Calculated properties

Crystal  Space group  Method  Result
Sc₂Hf₃Zr₂  C2/m  r2SCAN meta-GGA  elastic stiffness C46 3.2 GPa
Ti4Ni3Pd2  C2/m  r2SCAN meta-GGA  elastic stiffness C11 253 GPa; elastic stiffness C12 142 GPa; elastic stiffness C13 127 GPa; elastic stiffness C22 200 GPa; elastic stiffness C23 162 GPa; elastic stiffness C33 218 GPa
Sr7Os4O19  C2/m  r2SCAN meta-GGA  elastic stiffness C11 183 GPa; elastic stiffness C12 69.8 GPa; elastic stiffness C13 71.5 GPa; elastic stiffness C22 187 GPa; elastic stiffness C23 84.8 GPa; elastic stiffness C33 202 GPa
CrPd₆Te₂  I4mm  r2SCAN meta-GGA  elastic stiffness C11 148 GPa; elastic stiffness C12 84.9 GPa; elastic stiffness C13 89.3 GPa; elastic stiffness C33 149 GPa; elastic stiffness C44 29.8 GPa; elastic stiffness C66 45.7 GPa